Calculations on the Au-Pd compound Au₂Pd₃ (Immm, no. 71) with PBE yield a heat of formation of -0.1 eV atom⁻¹.
With PBE, we obtain for ordered Ba₀.₅Sr₀.₅O₂ (Pmmn, no. 59) (periodic 2/2 multilayer) a heat of formation of -1.9 eV atom⁻¹.
With PET-OMat-S (machine-learned potential), we obtain for Mn2AsP (Pmc21) (3 + 3 superlattice) a heat of formation of -0.5 eV atom⁻¹.
Calculations on marcasite-type osmium diphosphide with PET-OMat-S (machine-learned potential) yield a heat of formation of -0.5 eV atom⁻¹. When it is measured, the formation enthalpy is -31.5 kcal/mol (298 K).
With PBE, we obtain for the Ru-Co-Ni compound RuCoNi (P3m1, no. 156) a heat of formation of 0.2 eV atom⁻¹.
Calculations on Ca4AsPO (I4mm) (3 + 3 superlattice) with PBEsol yield a heat of formation of -1.7 eV atom⁻¹.
With PBE, we obtain for W2HfTiO8 (Pmmm) (1 + 1 superlattice) a heat of formation of -2.4 eV atom⁻¹.
With AM05, we obtain for CdHgSSe (R3m, no. 160) a heat of formation of -0.4 eV atom⁻¹.
Calculations on BaPbHfSnO₆ (P4mm, no. 99) (periodic 1/1 multilayer) with vdW-DF-cx (remark: doubtful: it includes the strain energy of another functional's geometry) yield a heat of formation of -2.6 eV atom⁻¹.
With PBEsol, we obtain for Sn₂Ge₂SeSTe₂ (P4mm, no. 99) (periodic 1/1 multilayer) a heat of formation of -0.2 eV atom⁻¹.
Calculations on a 2D sheet of ZrSeTe with LDA (remark: doubtful: it includes the strain energy of another functional's geometry) yield a heat of formation of -0.9 eV atom⁻¹.
Calculations on Zr₂AlAsTe₂ (P4̄m2, no. 115) with PBE yield a heat of formation of -0.8 eV atom⁻¹.